DFT results

We ran GLLB-SC on ZnHgMgS3 [P3m1] and found that its hole eff. mass (directional harmonic avg.) is 0.458 m0.
When Si2GeO6 [C2] (+2.25% biaxial strain in the (001) plane, other dimensions held) is calculated with revPBE+D3(BJ) (remark: doubtful), the hole eff. mass (directional harmonic avg.) is 3.240 m0.
We ran GGA-PBE on Ti2PbBaO6 [Pmm2] (-1.5% biaxial strain in the (001) plane) and found that its hole eff. mass (directional harmonic avg.) is 0.847 m0.
We ran GGA-PBE on an atomically thin sheet of W2Se3S and found that its hole eff. mass (directional harmonic avg.) is 0.443 m0.
When Zn2Hg2CdS5 [Imm2] (+1.5% biaxial strain in the (010) plane, other dimensions held) is calculated with r²SCAN, the hole eff. mass (directional harmonic avg.) is 0.296 m0, the E_strained − E_unstrained is 4.161 meV per atom and the mean biaxial stress (tension positive) is 1.999 GPa.
We ran optB88-vdW on TiO2-II [Pbcn] (-0.8% uniaxial strain along [001]) and found that its hole eff. mass (directional harmonic avg.) is 1.158 m0, its E_strained − E_unstrained is 0.550 meV per atom and its uniaxial stress (+ tensile, − compressive) is -2.115 GPa. As measured, unstrained TiO2 (anatase, I41/amd) has a hole mass of 0.8 m_e.
We ran GGA-PBE on ZrTiGe2O8 [I-4m2] (on the lattice of HfZrGe2O8) and found that its hole eff. mass (directional harmonic avg.) is 2.359 m0.
When AlIn3O6 [R-3] (R3 order with 12% unlike pairs) is calculated with RPBE (remark: doubtful), the hole eff. mass (directional harmonic avg.) is 1.480 m0.
We ran GGA-PBEsol on Sn2ZrBa3O9 [P4/mmm] (+2.4% biaxial strain in the (001) plane, other dimensions held) and found that its hole eff. mass (directional harmonic avg.) is 1.380 m0.
We ran WC on Al6As5Sb [Cm] and found that its hole eff. mass (directional harmonic avg.) is 0.274 m0.
We ran GGA-PBE on 6H-ZnS (-1.5% biaxial strain in the (0001) plane) and found that its hole eff. mass (directional harmonic avg.) is 0.425 m0, its E_strained − E_unstrained is 4.803 meV per atom and its mean biaxial stress (tension positive) is -2.307 GPa. Experiment gives unstrained ZnS (phase not stated) a hole mass of 0.59 m_e.
When wurtzite MgO [P63mc] (at 1.5 GPa) is calculated with PBEsol+D3, the hole eff. mass (directional harmonic avg.) is 0.840 m0.